(31-2) Sr2Ag3In surface (space group Cm)
functional: r²SCAN
surface energy: 0.63 J/m2

FeGa2O4 (space group Imma)
functional: Boltzmann equation in r2SCAN+U
remark: without scattering by spins
ratio of the best direction's lattice thermal conductivity to the worst's at 300 K by the Boltzmann equation in r2SCAN+U: 1.05
lattice thermal conductivity in its worst direction at 300 K by the Boltzmann equation in r2SCAN+U: 21.11 W/(m K)
mean lattice thermal conductivity in r2SCAN+U at 300 K: 21.5 W/(m K)